W5SiN6 (space group P3m1) by SCAN => electronic DOS in a window of about ±0.4 eV centered on the Fermi energy 0.481 states/eV per atom
Sc3SbTe2 (space group C2/c) by vdW-DF2 => electronic DOS in a window of about ±0.4 eV centered on the Fermi energy 0.741 states/eV per atom
AlHfZr4N6 (space group C2/m), +0.5% biaxial strain in the (001) plane by HISS => electronic DOS in a window of about ±0.4 eV centered on the Fermi energy 0.194 states/eV per atom
In5Te6 (space group C2/m) by HSE06 hybrid DFT => electronic DOS in a window of about ±0.4 eV centered on the Fermi energy 0.264 states/eV per atom